Simulation summary

transition-state theory on rev-vdW-DF2//r2SCAN+rVV10 predicts that the reaction Ru(C6H6)(chd) → Ru(C6H6)* + chd (Ru(C6H6)(chd) = (benzene)(1,3-cyclohexadiene)ruthenium) at a full inhibitor layer of acetic acid (bound by AcOH + OH* → C2H3O2* + H2O; 3.4 per nm²), less one molecule per cell, on amorphous SiO₂ with 4.1×10¹⁴ OH/cm² (supercell area 1.45 nm², p_gas = 10 Pa) (remark: not checked against measurements; from a constrained structure, not a true saddle; one patch of a glass that a learned potential made; the constraint may raise the top; the slab has a lower form; the true top may be higher; with estimated vibrations) has a log10 of the net rate per site in s⁻¹, ignoring competing reactions (150 °C) of -30.7, a log10 of the net rate per site in s⁻¹, ignoring competing reactions (250 °C) of -25.1 and a log10 of the net rate per site in s⁻¹, ignoring competing reactions (350 °C) of -21.3.